[PBE] ZrTiGe2Si2 [C2], (100) surface, 8.7 Å film: N(E) within ~0.2 eV of EF = 0.460 states/eV per atom
[PBEsol] NiCu [C2/m], (100) surface, 8.1 Å film: N(E) within ~0.2 eV of EF = 1.171 states/eV per atom, spin polarisation near the Fermi level = -62.80 %, largest local magnetic moment (spin contribution) = 0.420 μ_B